DFT results

Calculations on Ba3Cd2Sb4 (space group C2/m) (r2SCAN structure, axes b < c < a) with LAK + Boltzmann transport with a constant mean free path (remark: not checked against measurements; without dispersion, so weakly bound layers or chains may lie too far apart; its Fermi surface is small, so slight doping could change this greatly) yield a transverse orbital magnetoresistance Δρ/ρ at Bλ = 100 T nm (averaged over three axes) of 7.3 %, a transverse orbital magnetoresistance Δρ/ρ at Bλ = 1000 T nm (averaged over three axes) of 180 %, an orbital contribution to the longitudinal magnetoresistance at Bλ = 100 T nm, averaged over x, y and z of 4.3 % and an orbital contribution to the longitudinal magnetoresistance at Bλ = 1000 T nm, averaged over x, y and z of 53 %. Calculations on NiLuGe3 (space group Cmmm, #65) (crystal structure from r2SCAN, cell edges c, a, b in order of increasing length) with LAK + Boltzmann transport with a constant mean free path (remark: not checked against measurements) yield a transverse orbital magnetoresistance Δρ/ρ at Bλ = 100 T nm (averaged over three axes) of 2.5 %, a transverse orbital magnetoresistance Δρ/ρ at Bλ = 1000 T nm (averaged over three axes) of 62 %, an orbital contribution to the longitudinal magnetoresistance at Bλ = 100 T nm, averaged over x, y and z of 0.89 % and an orbital contribution to the longitudinal magnetoresistance at Bλ = 1000 T nm, averaged over x, y and z of 16 %. With LAK + Boltzmann transport with a constant mean free path, we obtain for SnNi4Lu (space group F-43m, #216) (relaxed using the r2SCAN functional) (remark: not checked against measurements) a transverse orbital magnetoresistance Δρ/ρ at Bλ = 100 T nm (averaged over three axes) of 2.2 %, a transverse orbital magnetoresistance Δρ/ρ at Bλ = 1000 T nm (averaged over three axes) of 43 %, an orbital contribution to the longitudinal magnetoresistance at Bλ = 100 T nm, averaged over x, y and z of 1.0 % and an orbital contribution to the longitudinal magnetoresistance at Bλ = 1000 T nm, averaged over x, y and z of 17 %. With HSE06 + Boltzmann transport with a constant mean free path, we obtain for Sn2Ta (space group Fddd, #70) (structure optimized with r2SCAN, axes chosen so that c > b > a) (remark: not checked against measurements) a transverse orbital magnetoresistance Δρ/ρ at Bλ = 100 T nm (averaged over three axes) of 4.6 %, a transverse orbital magnetoresistance Δρ/ρ at Bλ = 1000 T nm (averaged over three axes) of 92 %, an orbital contribution to the longitudinal magnetoresistance at Bλ = 100 T nm, averaged over x, y and z of 2.1 % and an orbital contribution to the longitudinal magnetoresistance at Bλ = 1000 T nm, averaged over x, y and z of 28 %. With PBEsol + Boltzmann transport with a constant mean free path, we obtain for Ru5Ta3B2 (space group P4/mbm, #127) (relaxed using the r2SCAN functional) (remark: not checked against measurements) a transverse orbital magnetoresistance Δρ/ρ at Bλ = 100 T nm (averaged over three axes) of 0.27 %, a transverse orbital magnetoresistance Δρ/ρ at Bλ = 1000 T nm (averaged over three axes) of 15 %, an orbital contribution to the longitudinal magnetoresistance at Bλ = 100 T nm, averaged over x, y and z of 0.33 % and an orbital contribution to the longitudinal magnetoresistance at Bλ = 1000 T nm, averaged over x, y and z of 26 %. Calculations on Heusler Rh2CuSn (space group Fm-3m) (r2SCAN structure) with HSE06 + Boltzmann transport with a constant mean free path (remark: not checked against measurements) yield a transverse orbital magnetoresistance Δρ/ρ at Bλ = 100 T nm (averaged over three axes) of 0.35 %, a transverse orbital magnetoresistance Δρ/ρ at Bλ = 1000 T nm (averaged over three axes) of 16 %, an orbital contribution to the longitudinal magnetoresistance at Bλ = 100 T nm, averaged over x, y and z of 0.080 % and an orbital contribution to the longitudinal magnetoresistance at Bλ = 1000 T nm, averaged over x, y and z of 1.8 %. Calculations on InNa2 (space group C222_1, #20) (after r2SCAN structural relaxation, unit cell with a < c < b) with r2SCAN + Boltzmann transport with a constant mean free path (remark: not checked against measurements; its Fermi surface is small, so slight doping could change this greatly) yield a transverse orbital magnetoresistance Δρ/ρ at Bλ = 100 T nm (averaged over three axes) of 4.3 %, a transverse orbital magnetoresistance Δρ/ρ at Bλ = 1000 T nm (averaged over three axes) of 200 %, an orbital contribution to the longitudinal magnetoresistance at Bλ = 100 T nm, averaged over x, y and z of 0.68 % and an orbital contribution to the longitudinal magnetoresistance at Bλ = 1000 T nm, averaged over x, y and z of 6.3 %. With PBEsol + Boltzmann transport with a constant mean free path, we obtain for Al9Ni2Ba (space group P6/mmm, #191) (relaxed using the r2SCAN functional) (remark: not checked against measurements) a transverse orbital magnetoresistance Δρ/ρ at Bλ = 100 T nm (averaged over three axes) of 2.8 %, a transverse orbital magnetoresistance Δρ/ρ at Bλ = 1000 T nm (averaged over three axes) of 57 %, an orbital contribution to the longitudinal magnetoresistance at Bλ = 100 T nm, averaged over x, y and z of 1.3 % and an orbital contribution to the longitudinal magnetoresistance at Bλ = 1000 T nm, averaged over x, y and z of 21 %. With r2SCAN with spin–orbit coupling + Boltzmann transport with a constant mean free path, we obtain for NiMo3B3 (space group Cmcm, #63) (structure optimized with r2SCAN, axes chosen so that c > b > a) (remark: not checked against measurements) a transverse orbital magnetoresistance Δρ/ρ at Bλ = 100 T nm (averaged over three axes) of 2.6 %, a transverse orbital magnetoresistance Δρ/ρ at Bλ = 1000 T nm (averaged over three axes) of 52 %, an orbital contribution to the longitudinal magnetoresistance at Bλ = 100 T nm, averaged over x, y and z of 0.81 % and an orbital contribution to the longitudinal magnetoresistance at Bλ = 1000 T nm, averaged over x, y and z of 15 %. With r2SCAN with spin–orbit coupling + Boltzmann transport with a constant mean free path, we obtain for SnNi2Mg (space group Fm-3m, #225) (relaxed using the r2SCAN functional) (remark: not checked against measurements) a transverse orbital magnetoresistance Δρ/ρ at Bλ = 100 T nm (averaged over three axes) of 0.67 %, a transverse orbital magnetoresistance Δρ/ρ at Bλ = 1000 T nm (averaged over three axes) of 18 %, an orbital contribution to the longitudinal magnetoresistance at Bλ = 100 T nm, averaged over x, y and z of 0.15 % and an orbital contribution to the longitudinal magnetoresistance at Bλ = 1000 T nm, averaged over x, y and z of 6.2 %. Calculations on cubic Laves phase Al2Lu (space group Fd-3m) (r2SCAN structure) with r2SCAN + Boltzmann transport with a constant mean free path (remark: not checked against measurements) yield a transverse orbital magnetoresistance Δρ/ρ at Bλ = 100 T nm (averaged over three axes) of 1.4 %, a transverse orbital magnetoresistance Δρ/ρ at Bλ = 1000 T nm (averaged over three axes) of 42 %, an orbital contribution to the longitudinal magnetoresistance at Bλ = 100 T nm, averaged over x, y and z of 1.0 % and an orbital contribution to the longitudinal magnetoresistance at Bλ = 1000 T nm, averaged over x, y and z of 26 %. With PBEsol + Boltzmann transport with a constant mean free path, we obtain for GaZr2 (space group I4/mcm, #140) (relaxed using the r2SCAN functional) (remark: not checked against measurements) a transverse orbital magnetoresistance Δρ/ρ at Bλ = 100 T nm (averaged over three axes) of 3.4 %, a transverse orbital magnetoresistance Δρ/ρ at Bλ = 1000 T nm (averaged over three axes) of 66 %, an orbital contribution to the longitudinal magnetoresistance at Bλ = 100 T nm, averaged over x, y and z of 1.7 % and an orbital contribution to the longitudinal magnetoresistance at Bλ = 1000 T nm, averaged over x, y and z of 24 %. With PBEsol + Boltzmann transport with a constant mean free path, we obtain for TlPt5As (space group P4/mmm, #123) (relaxed using the r2SCAN functional) (remark: not checked against measurements) a transverse orbital magnetoresistance Δρ/ρ at Bλ = 100 T nm (averaged over three axes) of 1.5 %, a transverse orbital magnetoresistance Δρ/ρ at Bλ = 1000 T nm (averaged over three axes) of 45 %, an orbital contribution to the longitudinal magnetoresistance at Bλ = 100 T nm, averaged over x, y and z of 0.39 % and an orbital contribution to the longitudinal magnetoresistance at Bλ = 1000 T nm, averaged over x, y and z of 10 %. Calculations on BeIr5Mg2B2 (space group P4/mbm, #127) (relaxed using the r2SCAN functional) with HSE06 + Boltzmann transport with a constant mean free path (remark: not checked against measurements) yield a transverse orbital magnetoresistance Δρ/ρ at Bλ = 100 T nm (averaged over three axes) of 5.3 %, a transverse orbital magnetoresistance Δρ/ρ at Bλ = 1000 T nm (averaged over three axes) of 120 %, an orbital contribution to the longitudinal magnetoresistance at Bλ = 100 T nm, averaged over x, y and z of 4.2 % and an orbital contribution to the longitudinal magnetoresistance at Bλ = 1000 T nm, averaged over x, y and z of 73 %. With r2SCAN with spin–orbit coupling + Boltzmann transport with a constant mean free path, we obtain for Pb (space group Fm-3m) (r2SCAN structure) (remark: not checked against measurements) a transverse orbital magnetoresistance Δρ/ρ at Bλ = 100 T nm (averaged over three axes) of 0.25 %, a transverse orbital magnetoresistance Δρ/ρ at Bλ = 1000 T nm (averaged over three axes) of 15 %, an orbital contribution to the longitudinal magnetoresistance at Bλ = 100 T nm, averaged over x, y and z of 0.17 % and an orbital contribution to the longitudinal magnetoresistance at Bλ = 1000 T nm, averaged over x, y and z of 12 %. Calculations on In5Bi3 (space group I4/mcm) (r2SCAN structure) with HSE06 + Boltzmann transport with a constant mean free path (remark: not checked against measurements; without dispersion, so weakly bound layers or chains may lie too far apart) yield a transverse orbital magnetoresistance Δρ/ρ at Bλ = 100 T nm (averaged over three axes) of 11 %, a transverse orbital magnetoresistance Δρ/ρ at Bλ = 1000 T nm (averaged over three axes) of 200 %, an orbital contribution to the longitudinal magnetoresistance at Bλ = 100 T nm, averaged over x, y and z of 6.2 % and an orbital contribution to the longitudinal magnetoresistance at Bλ = 1000 T nm, averaged over x, y and z of 62 %.